Within PBEsol, the HFeSe₂(100) surface (#62) (6.0 Å thin film) (remark: doubtful) is found to have a distance between the top and bottom atomic planes of the slab of 4.953 Å and a separation of the closest pair of atoms of 1.565 Å. Within WC, aluminum (#225) is found to have a density of states within about 0.4 eV of the Fermi energy of 0.403 states/eV per atom.